Computed values

We ran r²SCAN+U on Mo₂Gd₂O₇ in I4₁/a, No. 88 and found that its effective mass of conduction electrons within the a–b plane is 1.5 m_e and its effective electron mass in the c direction is 2.4 m_e.

When KF·4H₂O in P2₁/c, No. 14 is calculated with r²SCAN+rVV10, the electron m* (∥ b) is 0.57 m_e and the conduction-band effective mass normal to that direction is 0.58 m_e.

When HfCu₂NaCl₈ in P1̄, No. 2 is calculated with r²SCAN+rVV10, the me* at 3° from c is 7.0 m_e and the conduction-band effective mass 10° off the ac-plane normal is 32 m_e.

When K₂PdC₂O₆ in C2/m, No. 12 is calculated with r²SCAN, the electron m* (∥ b) is 0.34 m_e and the effective electron mass in the c direction is 3.9 m_e.

When CdHg₂S₃ in Cmc2₁, No. 36 is calculated with r²SCAN+rVV10, the electron m* (∥ b) is 0.069 m_e, the electron m* (∥ a) is 0.069 m_e and the effective electron mass in the c direction is 0.071 m_e.

When ULiI₆ in C2, No. 5 is calculated with r²SCAN+rVV10, the electron m* (∥ b) is 7.5 m_e and the electron m* (∥ a) is 8.2 m_e.

We ran r²SCAN on Na2InBS4 in I-4 and found that its effective mass of conduction electrons within the a–b plane is 0.38 m_e and its effective electron mass in the c direction is 0.37 m_e.

When V₂SrRa₂O₈ in R3m, No. 160 is calculated with r²SCAN, the effective mass of conduction electrons within the a–b plane is 3.1 m_e and the effective electron mass in the c direction is 2.9 m_e.

When K₂Na(CO₃)(HCO₃)·2H₂O in Pnma, No. 62 is calculated with r²SCAN+rVV10, the electron m* (∥ b) is 0.57 m_e, the electron m* (∥ a) is 0.61 m_e and the effective electron mass in the c direction is 0.64 m_e.

When knebelite (FeMnSiO₄) is calculated with r²SCAN+U, the electron m* (∥ b) is 0.46 m_e, the effective electron mass in the c direction is 0.47 m_e and the electron m* (∥ a) is 0.48 m_e.

We ran r²SCAN on Sn₂BaO₃ in Pnn2, No. 34 and found that its electron m* (∥ b) is 0.34 m_e, its electron m* (∥ a) is 0.35 m_e and its effective electron mass in the c direction is 1.9 m_e.

We ran r²SCAN+rVV10 on NaRb₂Br₃ in C2/c, No. 15 and found that its effective electron mass in the c direction is 0.37 m_e, its electron m* (∥ b) is 0.38 m_e and its conduction-band effective mass along the bc-plane normal is 0.38 m_e.

We ran r²SCAN on GaScCaS₄ in Imma, No. 74 and found that its electron m* (∥ a) is 0.24 m_e, its effective electron mass in the c direction is 0.28 m_e and its electron m* (∥ b) is 0.34 m_e.

When RaSiH₆ in R3̄m, No. 166 is calculated with r²SCAN, the effective mass of conduction electrons within the a–b plane is 0.27 m_e and the effective electron mass in the c direction is 0.57 m_e.

When Ca₄As₃ in Pbam, No. 55 is calculated with r²SCAN+rVV10, the effective electron mass in the c direction is 0.21 m_e, the electron m* (∥ a) is 4.6 m_e and the electron m* (∥ b) is 5.2 m_e.

We ran r²SCAN+rVV10 on Bi₂RbBr₇ in P1̄, No. 2 and found that its electron effective mass me* at 13° to [101̄] is 0.89 m_e, its electron effective mass me* at 21° to [101] is 1.9 m_e and its conduction-band effective mass 14° off the ac-plane normal is 5.9 m_e.

We ran r²SCAN+rVV10 on ordered Rb₀.₄Na₀.₆Br in C2/m, No. 12 and found that its electron m* (∥ b) is 0.36 m_e, its electron m* (∥ a) is 0.37 m_e and its electron effective mass perpendicular to the ab plane is 0.38 m_e.

When UMgTlCl₆ in P3̄1c, No. 163 is calculated with r²SCAN+U, the effective mass of conduction electrons within the a–b plane is 4.0 m_e and the effective electron mass in the c direction is 16 m_e.

We ran r²SCAN+rVV10 on InK₂Rb₃Cl₆ in C2/m, No. 12 and found that its electron m* (∥ b) is 0.49 m_e, its effective electron mass in the c direction is 0.73 m_e and its conduction-band effective mass along the bc-plane normal is 16 m_e.

When K3Co(CN)6 in P21/c is calculated with r²SCAN, the electron effective mass me* at 18° from the (001) normal is 24 m_e, the electron effective mass me* at 18° from a is 38 m_e and the electron m* (∥ b) is 41 m_e.

When CH₂ClHgN₅ in P2₁/c, No. 14 is calculated with r²SCAN+rVV10, the conduction-band effective mass along the bc-plane normal is 0.35 m_e, the effective electron mass in the c direction is 0.94 m_e and the electron m* (∥ b) is 1.4 m_e.

We ran r²SCAN on Ni₄Zr₃Sb₂As₂ in I4̄2m, No. 121 and found that its effective mass of conduction electrons within the a–b plane is 0.43 m_e and its effective electron mass in the c direction is 1.2 m_e.

When KN₂H₆Cl in C2/c, No. 15 is calculated with r²SCAN+rVV10, the electron effective mass me* at 16° from the (001) normal is 0.44 m_e, the electron m* (∥ b) is 0.49 m_e and the electron effective mass me* at 16° from a is 0.51 m_e.

We ran r²SCAN+rVV10 on ThPoO in P4/nmm and found that its effective mass of conduction electrons within the a–b plane is 0.33 m_e and its effective electron mass in the c direction is 11 m_e.

When C₁₂H₁₂Br₂MnN₄O₂ in C2/c, No. 15 is calculated with r²SCAN+rVV10, the electron effective mass me* at 2° to [101] is 12 m_e, the electron m* (∥ b) is 14 m_e and the electron effective mass me* at 20° from a is 19 m_e.

When Tl2UGeSe4 in P2/m is calculated with r²SCAN+rVV10, the electron m* (∥ b) is 3.2 m_e, the me* at 6° from c is 7.3 m_e and the conduction-band effective mass 6° off the bc-plane normal is 24 m_e.

We ran r²SCAN+U on MnCs₂SiO₄ in Cmc2₁, No. 36 and found that its electron m* (∥ b) is 0.37 m_e, its effective electron mass in the c direction is 0.48 m_e and its electron m* (∥ a) is 0.48 m_e.

When Zn2SnGeN4 in I-4 is calculated with r²SCAN, the effective mass of conduction electrons within the a–b plane is 0.14 m_e and the effective electron mass in the c direction is 0.14 m_e.

We ran r²SCAN+rVV10 on In₂PmNaI₆ in R3, No. 146 and found that its effective mass of conduction electrons within the a–b plane is 3.1 m_e and its effective electron mass in the c direction is 1.7 m_e.

We ran r²SCAN on Sn₂PdAgF₁₁ in C2/m, No. 12 and found that its electron effective mass me* at 11° to [101] is 4.7 m_e, its electron m* (∥ b) is 8.6 m_e and its effective electron mass m*e (∥ [101̄]) is 14 m_e.

We ran r²SCAN on PdLi₂NaF₈ in P2/m, No. 10 and found that its conduction-band effective mass 21° off the bc-plane normal is 4.1 m_e and its me* at 21° from c is 22 m_e.

When PmNdLi₂Se₄ in P2/m, No. 10 is calculated with r²SCAN, the me* at 8° from c is 0.42 m_e, the electron m* (∥ b) is 0.44 m_e and the conduction-band effective mass 8° off the bc-plane normal is 0.52 m_e.